According to PBE, the (001) face of B1 yttrium antimonide (18.6 Å slab) has a work function of 4.2 eV.